Calculated properties

ωB97M-V//ωB97X-D3(BJ) run on gaseous PtOBr, name: bromooxoplatinum finished: Pt 6s character of the excess-electron orbital in the relaxed anion = 43 %, Pt 5d character of the excess-electron orbital in the relaxed anion = 41 %, O 2p character of the excess-electron orbital in the relaxed anion = 14 %, RMS radius of the excess-electron orbital in the relaxed anion = 1.5 Å
ωB97M-V//ωB97X-D3(BJ) run on gaseous PtH, name: platinum monohydride finished: Pt 6s character of the excess-electron orbital in the relaxed anion = 62 %, Pt 5d character of the excess-electron orbital in the relaxed anion = 36 %, RMS radius of the excess-electron orbital in the relaxed anion = 1.8 Å